ordered GaAs0.75Sb0.25 [R3m, No. 160]
functional: LAK
calculated gap between filled and empty levels: 0.000 eV

GaAl4P4As [R3m, No. 160]
functional: PBEsol
elastic constant C13: 43.83 GPa
elastic constant C33: 162.5 GPa
elastic constant C44: 39.95 GPa
Poisson's ratio (Hill average): 0.269
Vickers hardness (empirical estimate): 6.879 GPa
longitudinal speed of sound in a polycrystal: 6.931 km/s

Ni8SnGeSi6 [Amm2, No. 38]
functional: PBEsol
volume: 12.2 Å³ per atom

rhombohedral bismuth selenide, ultrathin sheet, 2 layers thick
functional: LDA
ionization energy: 5.91 eV

WMo2Si6 [C222, No. 21], (001) facet, 13.2-Å-thick slab
functional: PBE
remark: doubtful: it includes the strain energy of another functional's geometry
surface energy: 1.93 J/m²

CoIr2Si6 [Immm]
functional: PET-OMat-S (machine-learned potential)
bulk modulus: 162 GPa

BiInO3 [R32], neutral In-on-Bi antisite, 30-atom cell
functional: HSE03
calculated widest gap near the Fermi level: 2.415 eV
calculated gap between filled and empty levels: 2.415 eV

ordered Ge0.125Si0.875 [R3, No. 146]
functional: LDA
density of states within about 0.4 eV of the Fermi level: 0.126 states/eV per atom

aluminum antimonide (AlSb), P replacing Sb (P_Sb), 1-in-16 replacement
functional: r2SCAN
substitution energy: -0.60 eV

molybdenum mononitride (MoN) [P6_3/mmc, No. 194], neutral Mo vacancy (V_Mo) (site 2 of 2), 32-atom cell, N-rich growth conditions
functional: PBE
remark: doubtful: it includes the strain energy of another functional's geometry
formation energy: -1.18 eV

Ti2AlC MAX phase [P6_3/mmc, No. 194], neutral Ti vacancy (V_Ti), 32-atom simulation cell
functional: r2SCAN
density of states within about 0.4 eV of the Fermi level: 0.504 states/eV per atom

CaAsP2 [C2/m, No. 12]
functional: PET-OMAD-S (machine-learned potential)
volume: 20.3 Å³ per atom